compound, space group, case, method, remark, result
Al1 Ga1 Sb2, Pmc21, -, MS2, doubtful: it includes the strain energy of another functional's geometry, E_form -0.16 eV per atom
O2 Sb1 Tl1, P4mm, "-2.25% biaxial strain in the (001) plane, other dimensions held", MACE-MPA-0+D3(BJ) (machine-learned potential), -, strain energy 7.999 meV per atom; ⟨σ∥⟩ (tension positive) -3.014 GPa
Ce2 S5 Sn1, Pbam, "+1% biaxial strain in the (100) plane, other dimensions held", CHGNet 0.3.0 (machine-learned potential), doubtful: it relaxed to a cell whose proportions differ from the given one's by over 8%, strain energy 1.438 meV per atom; ⟨σ∥⟩ (tension positive) 1.053 GPa
SnGe2SiO8, C2/m, -1.5% biaxial strain in the (001) plane, DFT-LDA, -, calculated Eg 2.44 eV